Computed values

(100) PdRhFe surface (P4/nmm, tetragonal), 5.4-Å-thick slab by r²SCAN (remark: doubtful: the cells may differ in a second way, such as a distortion that only some of them made, so their differences needn't come from the stated change) => vacuum work function 4.39 eV
(110) Ga2FeY8 surface (C2/m, monoclinic), 4.8-Å-thick slab by r2SCAN+rVV10 => vacuum work function 3.00 eV